Simulation summary

Task: estimate the HSE06 result for tellurium dioxide in #43 (+2% strain along the [010] axis, no transverse cell relaxation) (remark: doubtful: two programs disagree under PBEsol).
Answer: calculated band gap Eg 4.38 eV
Measurements on unstrained TeO2 (amorphous) find an optical gap of 3.44 eV.

Task: estimate the HSE06 result for Al2B3P5 in #44.
Answer: calculated band gap Eg 0.88 eV